formula  case  functional  remark  result
clean Ag(111)  ordered monolayer of the amine C10H6F17N (R-NH2 → RNH2*, R = 1H,1H,2H,2H-perfluorodecyl), molecules packed at 3.47 per nm², 1 to a cell  rev-vdW-DF2  -  number of gauche defects in the tails 0 per cell; average number of molecule–surface bonds 1 per molecule; N(molecule)–Ag(surface) bond length 2.45 angstrom
pristine (110) surface of rutile TiO2  ordered monolayer of the amine C10H6F17N (R-NH2 → RNH2*, R = 1H,1H,2H,2H-perfluorodecyl), molecules packed at 2.61 per nm², 1 to a cell  rev-vdW-DF2  sensitive to the slab's thickness  number of gauche defects in the tails 0 per cell; average number of molecule–surface bonds 1 per molecule; N(molecule)–Ti(surface) bond length 2.29 angstrom
clean GaN(10-10) surface  ordered monolayer of the alcohol C4H10O (R-OH → RO* + H*, R = butyl, H* on a surface anion), molecules packed at 3.04 per nm², 1 to a cell  rev-vdW-DF2  -  number of gauche defects in the tails 0 per cell; average number of molecule–surface bonds 1 per molecule; O(molecule)–Ga(surface) bond length 1.84 angstrom
clean Rh(111)  ordered monolayer of the carboxylic acid C5H10O2 (R-COOH → RCOO* + ½ H2, R = butyl), molecules packed at 5.36 per nm², 1 to a cell  rev-vdW-DF2  -  number of gauche defects in the tails 0 per cell; average number of molecule–surface bonds 2 per molecule; bond length ⟨r(O_mol–Rh_surf)⟩ 2.08 angstrom
bare Al(111)  ordered monolayer of the thiol C11H24OS (R-SH → RS* + ½ H2, R = 11-hydroxyundecyl), 4.15 molecules per nm², 2 per cell  rev-vdW-DF2  -  number of gauche defects in the tails 0 per cell; average number of molecule–surface bonds 2 per molecule; bond length ⟨r(S_mol–Al_surf)⟩ 2.46 angstrom
clean Ru(0001)  ordered monolayer of the phosphonic acid C18H39O3P (R-PO(OH)2 → RPO3H* + ½ H2, R = octadecyl), molecules packed at 3.97 per nm², 1 to a cell  rev-vdW-DF2  -  number of gauche defects in the tails 0 per cell; average number of molecule–surface bonds 3 per molecule; bond length ⟨r(O_mol–Ru_surf)⟩ 2.25 angstrom
clean AlN(10-10) surface  ordered monolayer of the carboxylic acid C19H38O2 (R-COOH → RCOO* + H*, R = octadecyl, H* on a surface anion), molecules packed at 3.24 per nm², 1 to a cell  rev-vdW-DF2  -  number of gauche defects in the tails 0 per cell; average number of molecule–surface bonds 2 per molecule; bond length ⟨r(O_mol–Al_surf)⟩ 1.89 angstrom
clean α-Al2O3(0001) surface  ordered monolayer of the phosphonic acid C11H26NO3P (R-PO(OH)2 → RPO3H* + H*, R = 11-aminoundecyl, H* on a surface anion), molecules packed at 5.11 per nm², 1 to a cell  rev-vdW-DF2  protons moved, so the layer isn't quite the equation's product; includes a rearrangement of the surface  number of gauche defects in the tails 0 per cell; average number of molecule–surface bonds 3 per molecule; bond length ⟨r(O_mol–Al_surf)⟩ 1.84 angstrom